Calculated properties

ZrAuZn2 [F-43m]
functional: r2SCAN
electronic DOS in a window of about ±0.4 eV centered on the Fermi energy: 0.321 states/eV per atom

Cr3Ir [Pm-3n, #223], lead replacing iridium, 1 out of 8
functional: PBEsol
electronic DOS in a window of about ±0.4 eV centered on the Fermi energy: 1.281 states/eV per atom

tricopper silicide (Cu3Si) [C2/m, #12], indium replacing silicon, 1 out of 8
functional: r2SCAN
electronic DOS in a window of about ±0.4 eV centered on the Fermi energy: 0.280 states/eV per atom

rocksalt yttrium monosulfide, chlorine replacing sulfur, 1 out of 16
functional: r2SCAN
electronic DOS in a window of about ±0.4 eV centered on the Fermi energy: 0.457 states/eV per atom

Nb2Ru7Ta2Ti3 [Pm, #6], neutral ruthenium-site vacancy (site 3 of 7), 28-atom supercell
functional: PBEsol
electronic DOS in a window of about ±0.4 eV centered on the Fermi energy: 0.679 states/eV per atom

Co4O8Sr [R-3m, #166]
functional: BEEF-vdW
electronic DOS in a window of about ±0.4 eV centered on the Fermi energy: 0.749 states/eV per atom
spin polarization ratio near the Fermi energy: -49.16 %
maximum local spin moment: 0.423 Bohr magnetons

Ir3Sn7 [Im-3m, #229], nickel replacing iridium, 1 out of 12
functional: PBEsol
electronic DOS in a window of about ±0.4 eV centered on the Fermi energy: 0.341 states/eV per atom

CHfN3Ti3 [Pm-3m, #221], neutral nitrogen-site vacancy, 32-atom supercell
functional: HSE06
electronic DOS in a window of about ±0.4 eV centered on the Fermi energy: 0.299 states/eV per atom

Al2AsIn4N5 [Cm, #8], silicon replacing aluminum (4-fold site), 1 out of 6
functional: LDA
electronic DOS in a window of about ±0.4 eV centered on the Fermi energy: 0.122 states/eV per atom

Ti2SiAsTe2, neutral Te vacancy in a sheet, 24-atom cell
functional: r2SCAN
electronic DOS in a window of about ±0.4 eV centered on the Fermi energy: 0.453 states/eV per atom

NScZr4 [P-1, #2], neutral interstitial hydrogen atom, 36-atom supercell
functional: MS1
electronic DOS in a window of about ±0.4 eV centered on the Fermi energy: 0.855 states/eV per atom

RuTa3W2 [P4/mmm, #123]
functional: HSE06
electronic DOS in a window of about ±0.4 eV centered on the Fermi energy: 0.388 states/eV per atom

Y3Ir2NiAl3 [P31m]
functional: HSE06
electronic DOS in a window of about ±0.4 eV centered on the Fermi energy: 0.491 states/eV per atom

Al2LaSi2 [I4/mmm, #139], neutral lanthanum-site vacancy, 45-atom supercell
functional: WC
electronic DOS in a window of about ±0.4 eV centered on the Fermi energy: 0.446 states/eV per atom

Au4PdSr [P-6m2, #187], barium replacing strontium, 1 out of 6
functional: PBEsol
electronic DOS in a window of about ±0.4 eV centered on the Fermi energy: 0.260 states/eV per atom

Ca2Ga7Zn [P-4m2, #115]
functional: LDA
electronic DOS in a window of about ±0.4 eV centered on the Fermi energy: 0.243 states/eV per atom